PBEsol predicts that scandium trialuminide (Pm-3m, no. 221) (L12 structure, P = 8 GPa held constant, [100] uniaxial tension, other stresses relaxed, stress and strain zeroed at the hydrostatic state) has a true stress in tension at 15% strain of 20.3 GPa.
r²SCAN+rVV10 predicts that cation-codoped polar orthorhombic HfO2 containing Al (6.25% of cation sites) and Ta (6.25% of cation sites) (ε = -2% (biaxial), (001) film, Hf28Al2Ta2O64 SQS supercell, uniform P reversal along the tetragonal-mediated path) (remark: this method missed its lab check; real films switch at far lower fields) has an intrinsic E_c from the steepest slope of the path (forward) of 19.0 MV/cm and a homogeneous-switching coercive field from the path's steepest slope, backward of 19.7 MV/cm.